With r²SCAN, we obtain for V₅TcSi₂ (P-4m2, No. 115) a density of states at the Fermi level of 0.45 per eV per atom.
Calculations on RhGeTe4 (C2/m) with r²SCAN+rVV10 yield an Im ε_inter at ħω = 3 eV of 12 and an Im ε_inter at ħω = 5 eV of 5.9.
With r²SCAN+U, we obtain for NiAl2GeO6 (R3) a bulk modulus B_0 of 238 GPa.
With r²SCAN, we obtain for Li₂ZnSi (P6₃/mmc, No. 194) an E_form of -0.32 eV/atom.